Cleavage along the (001) plane of Rh2Si (Pnma) (Co2Si structure, setting with c > a > b, interlayer spacing 0.80 Å at the cut, Rh termination on both surfaces) was studied in RPBE on rescaled r2SCAN geometries (remark: not checked against measurements; may be of another magnetic state), where its ideal work of separation to form two surfaces relaxed with (1×1) periodicity equals 3.67 J m-2, its unrelaxed work of separation (both surfaces combined) equals 3.92 J m-2 and its peak cohesive stress in unrelaxed cleavage, approximated by the stress at r2SCAN's peak-stress opening equals 25.7 GPa.

Cleavage along a (0001) plane decorated with H interstitials in Ru (P63/mmc) (hydrogen sheet concentration 7.9/nm², equivalent to 1 in every 2 primitive planar cells, neutral supercell, split at an interlayer distance of 2.13 Å) was studied in r2SCAN+rVV10 on r2SCAN geometries (remark: not checked against measurements), where its Griffith work of fracture after relaxation (both fracture surfaces together) equals 5.29 J m-2.

Within r2SCAN+rVV10 on r2SCAN geometries, cleavage on the (100) plane of KTaO3 (Pm-3m) (cubic perovskite structure, with a stepped cut in a cell of 5.64 × 5.64 Å) (remark: not checked against measurements; may depend on the slab's thickness) is found to have a Griffith work of fracture after relaxation (both fracture surfaces together, lowest-energy structure identified by r2SCAN) of 2.86 J m-2.

Cleavage on the (101) plane of ZrO2 (P42/nmc) (tetragonal structure, cut between atomic planes 1.17 Å apart, with O outermost on both sides) was studied in PBEsol on rescaled r2SCAN geometries (remark: not checked against measurements), where its ideal work of separation to form two surfaces relaxed with (1×1) periodicity equals 2.35 J m-2, its unrelaxed work of separation (both surfaces combined) equals 2.60 J m-2 and its peak cohesive stress in unrelaxed cleavage, approximated by the stress at r2SCAN's peak-stress opening equals 24.1 GPa.

Within r2SCAN+rVV10 on r2SCAN geometries, cleavage along the (001) plane of CuAu (P4/mmm) (L10, fracture between atomic planes spaced 1.79 Å apart, exposing Cu on one face and Au on the other) (remark: not checked against measurements) is found to have an ideal work of separation to form two surfaces relaxed with (1×1) periodicity of 3.44 J m-2, an unrelaxed work of separation (both surfaces combined) of 3.49 J m-2 and a peak cohesive stress in unrelaxed cleavage, approximated by the stress at r2SCAN's peak-stress opening of 20.9 GPa.

Within PBEsol on rescaled r2SCAN geometries, cleavage along the (210) plane of ZrC (Fm-3m) (stepped cleavage surface, 4.71 Å × 10.54 Å surface cell) (remark: not checked against measurements) is found to have a Griffith work of fracture after relaxation (both fracture surfaces together, lowest-energy structure identified by r2SCAN) of 5.05 J m-2.

Within HSE06 on r2SCAN geometries, cleavage on the (01-11) plane of SiO2 (P3121) (α-quartz structure, cut between atomic planes 0.94 Å apart, with O outermost on both sides) (remark: not checked against measurements; the slab may have begun to change phase, so it may depend on the thickness; the clean faces are a reconstruction, which may need heat to form; may depend on the slab's thickness; the indices depend on the axes' setting, which may be turned 180° about c from the usual one) is found to have an ideal work of separation to form two surfaces relaxed with (1×1) periodicity of 2.26 J m-2.

Cleavage along the (0001) plane of Mg (P63/mmc) (split where the atomic layer spacing is 2.57 Å) was studied in PBEsol on rescaled r2SCAN geometries (remark: not checked against measurements), where its ideal work of separation to form two surfaces relaxed with (1×1) periodicity equals 1.229 J m-2, its unrelaxed work of separation (both surfaces combined) equals 1.232 J m-2 and its peak cohesive stress in unrelaxed cleavage, approximated by the stress at r2SCAN's peak-stress opening equals 6.96 GPa.

Within r2SCAN+rVV10 on r2SCAN geometries, cleavage on the (010) plane of HfO2 (Pca21) (polar orthorhombic structure, axes b < c < a, with a stepped cut in a cell of 5.24 × 10.10 Å) (remark: not checked against measurements) is found to have a Griffith work of fracture after relaxation (both fracture surfaces together, lowest-energy structure identified by r2SCAN) of 4.35 J m-2.

Within r2SCAN+rVV10 on r2SCAN geometries, cleavage along the (111) plane of SrO (Fm-3m) (stepped cleavage, 7.30 × 7.30 Å surface cell, γ = 60°) (remark: not checked against measurements; may depend on the slab's thickness) is found to have a Griffith work of fracture after relaxation (both fracture surfaces together, lowest-energy structure identified by r2SCAN) of 2.97 J m-2.

Cleavage along the (101) plane of SnO2 (P42/mnm) (rutile-type, interlayer spacing 1.03 Å at the cleavage plane, O as the top layer of each surface) was studied in r2SCAN+rVV10 on r2SCAN geometries (remark: not checked against measurements), where its ideal work of separation to form two surfaces relaxed with (1×1) periodicity equals 3.87 J m-2, its unrelaxed work of separation (both surfaces combined) equals 4.63 J m-2 and its peak cohesive stress in unrelaxed cleavage, approximated by the stress at r2SCAN's peak-stress opening equals 36.9 GPa.

Within PBEsol on rescaled r2SCAN geometries, cleavage along the (0001) plane of Ti5Si3 (P63/mcm) (Mn5Si3-type structure, cut between atomic planes 1.28 Å apart, with Ti outermost on one side and Ti and Si on the other) (remark: not checked against measurements; may be of another magnetic state) is found to have an ideal work of separation to form two surfaces relaxed with (1×1) periodicity of 4.53 J m-2, an unrelaxed work of separation (both surfaces combined) of 4.81 J m-2 and a peak cohesive stress in unrelaxed cleavage, approximated by the stress at r2SCAN's peak-stress opening of 28.6 GPa.

Cleavage fracture on a (111) plane decorated with S_Cu substitutional defects in Cu (Fm-3m) (sulfur sheet concentration 9.04/nm², equivalent to 1 in every 2 primitive planar cells, neutral supercell, split at an interlayer distance of 2.06 Å) was studied in RPBE on rescaled r2SCAN geometries (remark: not checked against measurements), where its Griffith work of fracture after relaxation (both fracture surfaces together) equals 0.699 J m-2.

Within r2SCAN, cleavage along the (110) plane of BeSe (F-43m) (cleaved between atomic layers 1.83 Å apart, each surface terminated by both Be and Se) (remark: not checked against measurements) is found to have an ideal work of separation to form two surfaces relaxed with (1×1) periodicity of 1.123 J m-2, an unrelaxed work of separation (both surfaces combined) of 2.12 J m-2, a σ_max of the rigid traction–separation curve of 15.5 GPa, a crack opening at the maximum of the traction–separation curve of 0.54 Å and a rigid separation energy per cut bond of 1.25 eV.

Within PBEsol on rescaled r2SCAN geometries, cleavage along the (110) plane of SrTiO3 (Pm-3m) (cubic perovskite, step-terminated cut, periodic cell of 5.52 Å by 7.81 Å in the cleavage plane) (remark: not checked against measurements; in r2SCAN the structure is unstable, or nearly so, even before it's strained; may depend on the slab's thickness) is found to have a Griffith work of fracture after relaxation (both fracture surfaces together, lowest-energy structure identified by r2SCAN) of 2.26 J m-2.

Within PBEsol on rescaled r2SCAN geometries, cleavage along the (111) plane of Cu3Pd (Pm-3m) (Cu₃Au-type, interplanar spacing 2.12 Å at the cut, Cu and Pd exposed on both fracture surfaces) (remark: not checked against measurements) is found to have an ideal work of separation to form two surfaces relaxed with (1×1) periodicity of 3.23 J m-2, an unrelaxed work of separation (both surfaces combined) of 3.26 J m-2 and a peak cohesive stress in unrelaxed cleavage, approximated by the stress at r2SCAN's peak-stress opening of 24.0 GPa.

Within r2SCAN+rVV10 on rescaled PBEsol geometries, cleavage fracture on a (0001) plane decorated with Ca_Co substitutional defects in Co (P63/mmc) (calcium sheet concentration 4.78/nm², equivalent to 1 in every 4 primitive planar cells, neutral supercell, split at an interlayer distance of 1.98 Å) (remark: not checked against measurements) is found to have a Griffith work of fracture after relaxation (both fracture surfaces together) of 1.866 J m-2.

Cleavage on the (10-11) plane of Zr (P63/mmc) (cut between atomic planes 2.06 Å apart) was studied in PBEsol on rescaled r2SCAN geometries (remark: not checked against measurements; may be of another magnetic state), where its ideal work of separation to form two surfaces relaxed with (1×1) periodicity equals 3.49 J m-2, its unrelaxed work of separation (both surfaces combined) equals 3.62 J m-2 and its peak cohesive stress in unrelaxed cleavage, approximated by the stress at r2SCAN's peak-stress opening equals 15.3 GPa.